{"compound": "lone hafnium atom on a free-standing one-layer 1H-MoS2 membrane with a top-side S vacancy dimer", "system": "at the transition state for passing through", "method": "r2SCAN+rVV10", "deformation energy of the sheet [eV]": 5.34}
{"compound": "one Ag atom on free-standing pristine hexagonal bilayer SiO2", "system": "at the transition state for passing through", "method": "r2SCAN+rVV10", "deformation energy of the sheet [eV]": 0.13}